DFT results

Q: What does r2SCAN+rVV10 give for TiSi2(C54)(001), rearranged from the bare surface, at 5.1 adsorbed S per nm² (simulation cell with a 1.57 nm² cross-section parallel to the surface) (remark: a rebuilt layer, which a real surface needn't reach; from a provisional projection)?
A: The bond-averaged ICOHP before surface treatment for the surviving backbonds to Si and Ti of a surface Ti atom to which the treatment attaches 2 S is -1.90 eV and the ICOHP averaged over the intact back bonds from surface Ti carrying 2 added S to its Si and Ti neighbors, after modification is -1.63 eV.